DFT results

1. Zr2NiAs (space group P21/m): r2SCAN+rVV10 net magnetic moment 0.00 μB per atom
2. In10MgO16 (space group R3m, rhombohedral): DFT-r2SCAN density 6.44 g/cm³, energy above competing phases 102 meV/atom, cohesive energy 4.47 eV/atom
3. Cu2Pd5Pt5 (space group C2/m, monoclinic): DFT-r2SCAN resistivity at 300 K 17.0 μΩ cm
4. Hg3SeS2 (space group C2): HSEsol calculated band gap 1.84 eV
5. Ca4O5Zn (space group C2/m, monoclinic), carriers: both: DFT-HSE06 least vertical distance from the holes' band to the next, near its edge, in HSE06 0.02 eV, mean mass of the heavier carrier in HSE06 2.827 mₑ
6. La6MoO12 (space group R-3, rhombohedral): r2SCAN's bands fitted to HSE06's (with spin-orbit coupling) band gap of the bands used, in HSE06 with spin-orbit coupling 3.70 eV
7. FeVSbO6 (space group P42nm): r2SCANh net magnetic moment 0.00 μB per atom
8. CsCl-type CoGa: G₀W₀@r2SCAN lifetime of electrons at 2 eV by G0W0 6.1 fs, inelastic mean free path of electrons at 2 eV by G0W0 5.0 nm, inelastic mean free path of electrons at 5 eV by G0W0 3.1 nm, lifetime of holes at 2 eV by G0W0 3.1 fs, inelastic mean free path of holes at 2 eV by G0W0 0.5 nm
9. Zr5Al3C (space group P63/mcm), (21-32) surface: DFT-r2SCAN surface energy 1.94 J/m²
10. Ga3S4 (space group Fd-3m, cubic): linear response in r2SCAN electron-phonon coupling λ 0.53
11. Sr2AlSbO6 (space group I4/m): DFT-HSE06 calculated least direct gap 4.29 eV, density 5.97 g/cm³, energy above competing phases -3 meV/atom
12. CaHgZn2O4 (space group I-42m), (110) surface: DFT-r2SCAN surface energy 0.48 J/m²